First-principles data

r2SCAN+rVV10//rev-vdW-DF2 gives OOH on PF₃/Ru(0001) at a precoverage of 2.9 PF₃/nm² (periodic surface cell of 1.02 square nanometres) (remark: the same calculation in rev-vdW-DF2 missed its lab check on clean surfaces; an adsorbed state may be short-lived) a ΔEf [H₂O(g)/H₂(g) reference] of 2.74 eV.
rev-vdW-DF2 predicts that OH on EtCp-precovered Rh(111) (1.9 EtCp/nm²) (periodic surface cell of 1.57 square nanometres) (remark: this method missed its lab check on clean surfaces) has a ΔEf [H₂O(g)/H₂(g) reference] of -0.03 eV.